LDA predicts that a neutral Cu-on-P antisite in MgCuPI (Pmm2) (32-atom cell, from the pure elements) (remark: doubtful: it includes the strain energy of another functional's geometry) has an E_form of 1.27 eV.
r2SCAN predicts that the (010) surface of LaInO3 (P21/m) (8.2 Å film) has a calculated band gap Eg of 2.99 eV.